{"formula": "α-cristobalite SiO2(101) with 4.9 single silanols per nm²", "case": "bis(ethylcyclopentadienyl)ruthenium adsorbed on a full inhibitor layer of (dimethylamino)trimethylsilane (bound by SiMe3(NMe2) + H* → SiC3H9* + C2H7N; 2.5 per nm²), less one molecule per cell,, 1.63 nm² cell, gas at 10 Pa", "xc": "transition-state theory on HSE06-D3(BJ)//r2SCAN+rVV10", "remark": "not checked against measurements; with estimated vibrations", "base-10 logarithm of the equilibrium fractional coverage of the intact adsorbate at 250 °C, without reactions": -6.7}
{"formula": "amorphous Si3N4 surface with 4.3 NH2 and 4.3 NH groups per nm² after MoCl5 reacts with N-H* to form N-MoCl4* and release HCl", "case": "H2 adsorbed, 1.16 nm² periodic slab, gas held at 10 Pa", "xc": "transition-state theory on HSE06-D3(BJ)//r2SCAN+rVV10", "remark": "not checked against measurements; one patch of a glass that a learned potential made; the precursor's own reaction is doubtful; the slab has a lower form", "base-10 logarithm of the equilibrium fractional coverage of the intact adsorbate at 250 °C, without reactions": -7.3}
{"formula": "bare (0001) face of ruthenium", "case": "RuO4 adsorbed, 1.01 nm² periodic slab, gas held at 10 Pa", "xc": "transition-state theory on rev-vdW-DF2//r2SCAN+rVV10", "remark": "this method missed its lab check on desorption; a lower, reacted state exists", "base-10 logarithm of the equilibrium fractional coverage of the intact adsorbate at 250 °C, without reactions": 0.0}
{"formula": "a-HfO2 slab with 6.7 surface OH per nm²", "case": "butyl(dimethylamino)dimethylsilane adsorbed, 1.19 nm² periodic slab, gas held at 10 Pa", "xc": "transition-state theory on ωB97M-V//r2SCAN+rVV10", "remark": "not checked against measurements; crowded by its periodic images; one patch of a glass that a learned potential made", "base-10 logarithm of the equilibrium fractional coverage of the intact adsorbate at 250 °C, without reactions": -1.9}
{"formula": "bare (110) face of tungsten", "case": "H2O adsorbed on a full inhibitor layer of butylphosphonic acid (bound by BuPO3H2 → PC4H10O3* + ½ H2; 5.4 per nm²), 1.48 nm² periodic slab, gas held at 10 Pa", "xc": "transition-state theory on rev-vdW-DF2//r2SCAN+rVV10", "remark": "r2SCAN+rVV10 missed its lab check on layers' densities and losses", "base-10 logarithm of the equilibrium fractional coverage of the intact adsorbate at 250 °C, without reactions": -12.1}
{"formula": "pristine (100) surface of TiN", "case": "tricarbonyl(trimethylenemethane)ruthenium adsorbed on a full inhibitor layer of butyltrihydroxysilane (bound by Si(nBu)(OH)3 → SiC4H11O3* + ½ H2; 5.6 per nm²), 1.78 nm² periodic slab, gas held at 10 Pa", "xc": "transition-state theory on optB88-vdW//r2SCAN+rVV10", "remark": "not checked against measurements; its electronic state is in doubt; with estimated vibrations", "base-10 logarithm of the equilibrium fractional coverage of the intact adsorbate at 250 °C, without reactions": -9.8}
{"formula": "bare (111) face of copper", "case": "bis(cyclopentadienyl)cobalt adsorbed on a full inhibitor layer of aniline (bound by aniline → C6H6N* + ½ H2; 5.4 per nm²), 1.48 nm² periodic slab, gas held at 10 Pa", "xc": "transition-state theory on optB88-vdW//r2SCAN+rVV10", "remark": "not checked against measurements; with estimated vibrations", "base-10 logarithm of the equilibrium fractional coverage of the intact adsorbate at 250 °C, without reactions": -5.9}
{"formula": "a-Al2O3 slab with 7.2 surface OH per nm²", "case": "Mo(CO)6 adsorbed on a full inhibitor layer of 1,2,4-triazole (bound by triazole + OH* → C2H2N3* + H2O; 2.7 per nm²), less one molecule per cell,, 1.11 nm² periodic slab, gas held at 10 Pa", "xc": "transition-state theory on r2SCAN+rVV10", "remark": "not checked against measurements; one patch of a glass that a learned potential made; the slab has a lower form; with estimated vibrations", "base-10 logarithm of the equilibrium fractional coverage of the intact adsorbate at 250 °C, without reactions": -7.1}
{"formula": "Cu2O(100) with 5.6 bridging OH per nm² (a model of copper's native oxide)", "case": "tricarbonyl(trimethylenemethane)ruthenium adsorbed on a full inhibitor layer of (dimethylamino)trimethylsilane (bound by SiMe3(NMe2) + H* → SiC3H9* + C2H7N; 2.8 per nm²), less one molecule per cell,, 1.43 nm² cell, gas at 10 Pa", "xc": "transition-state theory on optB88-vdW//r2SCAN+rVV10", "remark": "not checked against measurements; with estimated vibrations", "base-10 logarithm of the equilibrium fractional coverage of the intact adsorbate at 250 °C, without reactions": -5.9}